ScPt2Ag (I4/mmm), Ta substituting for Sc, 1 in 8 | hybrid DFT (HSE06) | substitution energy: 1.45 eV
SrLa2Bi9 (P4/mmm), substitutional germanium impurity at the bismuth site (GeBi) (site 2 of 4), on 1 of 18 sublattice sites | SCAN+rVV10 (remark: doubtful: it includes the strain energy of another functional's geometry) | substitution energy: 0.50 eV